DFT results

r2SCAN+rVV10 run on α-cristobalite SiO2(101) with 4.9 single silanols per nm², gain peak (mostly the rock of CH3 bonded to N; the lower in wavenumber of 2 such) in the infrared difference spectrum (after less before, reacting groups only, field normal to the surface, 20 cm-1 line width) of the step O-H* + SiMe2(NMe2)2 → O-SiMe(NMe2)2* + CH4, 1.6 nm² cell (remark: such values missed their lab check in r2SCAN+rVV10; the product may have lower forms) finished: harmonic normal-mode frequency = 1173 cm⁻¹